formula & symmetry & functional & result \\
\hline
tetragonal K3ZnH5 & I4/mcm & HSE06 & theoretical smallest direct band-gap energy Eg,dir 4.86 eV \\
monoclinic Cd3PI2Br & Pm & HSE06+D3 & theoretical smallest direct band-gap energy Eg,dir 2.16 eV; ρ 5.05 g/cm³; formation energy ΔEcp relative to the most competing phases 40 meV per atom \\